Simulation summary

Task: estimate the PET-OMAD-S+D3(BJ) (machine-learned potential) result for W<sub>2</sub>MoS<sub>5</sub>Se (space group Cm) (remark: without LO-TO splitting).
Answer: highest phonon wavenumber at q = 0 (without LO–TO splitting) 438 1/cm